DFT results

With r²SCAN, we obtain for IrBeAl [I4mm] a magnetization M of 0.00 μ_B/atom.